{"compound": "CuAl2 (copper dialuminide)", "space_group": "I4/mcm", "system": "freestanding 3.11-nm-thick (110)-oriented thin film, 29 atomic layers, both faces Al-terminated and cut 1.35 Å above the next Al layer, with 4.9 N atoms/nm² adsorbed in an ordered layer on the top face", "method": "PBEsol on rescaled r2SCAN geometries", "remark": "this method missed its lab check on elements' work functions", "average work function of the top and bottom surfaces [eV]": 4.50}
{"compound": "4H-SiC", "space_group": "P63mc", "system": "Rh on Si's site, 4H polytype, charge -1, spin 1, on the hexagonal site of Si, about Cs symmetry, nucleus: Si with 4 C at 1.84 to 1.90 Å, 3.1 Å from the atom with the most spin, mean of 2 alike", "method": "PBEsol on HSE06 geometries", "remark": "the ground state is unsure", "Voronoi spin population of the atom [electrons]": 0.036}
{"compound": "bare Ag(111) substrate", "system": "ordered monolayer of the sulfonic acid C12H26O3S (R-SO3H → RSO3* + ½ H2, R = dodecyl), 4.63 molecules per nm², 1 per cell", "method": "BEEF-vdW on rev-vdW-DF2 geometries", "remark": "not checked against measurements", "average reaction energy per adsorbate (uncoated surface and gas as reference, negative = favourable) [eV]": -1.23, "substrate work function before coating [eV]": 4.65}
{"compound": "bare monoclinic HfO2(-111)", "system": "C atom (bonded to H, C and 2 Co) of intact adsorbed dicobalt hexacarbonyl tert-butylacetylene, coverage 0.76 per nm²", "method": "r2SCAN ΔSCF on r2SCAN+rVV10 geometries", "remark": "not checked against measurements; at best metastable, as a reacted form is lower", "core-level C 1s binding-energy shift (relative to C bonded to H, C and 2 Co in gaseous CCTBA) [eV]": -1.30, "initial-state part of the C 1s shift (relative to C bonded to H, C and 2 Co in gaseous CCTBA) [eV]": -0.35, "final-state (screening) part of the C 1s shift (relative to C bonded to H, C and 2 Co in gaseous CCTBA) [eV]": -0.95}
{"compound": "polar orthorhombic (Pca21) HfO2 with Al on 3.12% of the cation sites, Y on 3.12% of the cation sites and compensating vacancies on 1.56% of the O sites", "system": "stress-free, one quasi-random Hf30AlYO63 cell, uniform polarization reversal with the polar and spacer layers swapping roles", "method": "r2SCAN+rVV10", "remark": "this method missed its lab check; another path to the same state is lower; real films switch at far lower fields", "E_c,int from the path's maximum slope, forward direction [MV/cm]": 16.0, "intrinsic coercive field from the maximum slope of the switching path, backward [MV/cm]": 12.5}
{"compound": "Si(110):Cl", "system": "neutral N atom on Si's site, 1.25 nm² cell", "method": "r2SCAN+rVV10", "remark": "this method missed its lab check; includes the strain of a crowded layer", "sixth-to-top-layer segregation energy, site Cl evolved as ½ Cl2 (negative = favourable) [eV]": -1.17}
{"compound": "α-cristobalite SiO2(101) slab with single (Q3) silanols at a coverage of 4.9 nm⁻²", "system": "surface O atom (bonded to H and Si, and to Al of the adsorbate; level with the adsorbate-free surface's top heavy atom) beside intact adsorbed Al(OEt)3, coverage 0.61 per nm²", "method": "r2SCAN+rVV10", "O–H bond length [Å]": 0.98, "O–Si bond length [Å]": 1.68, "d(O–Al_ads) [Å]": 1.92}
{"compound": "Ta2C (tantalum hemicarbide)", "space_group": "P-3m1", "system": "O at a vacancy trap on the Ta sublattice, O next to 5 Ta and 1 C, host C displaced off the lattice sites, including the vacancy's formation, O taken from H2O with release of H2, removed Ta referred to the pure element", "method": "DFT-r2SCAN", "remark": "not checked against measurements", "E_sol (no ZPE) [eV]": 4.17, "zero-point-corrected energy of solution ΔE_sol [eV]": 3.95}